Calculated properties

crystal & functional & remark & E_form using CH4 gas and H2 gas as references [eV] \\
\hline
CH2CHCHC adsorbed on Al/Ni-terminated NiAl(110) & RPBE//rev-vdW-DF2 & the same calculation in rev-vdW-DF2 missed its lab check & 6.05 \\
cyclo-CH2CH2CH2CH2CH adsorbed on the Hf/N-terminated HfN(100) surface & r2SCAN+rVV10//rev-vdW-DF2 & the same calculation in rev-vdW-DF2 missed its lab check; the program warned about an electronic state & 3.36 \\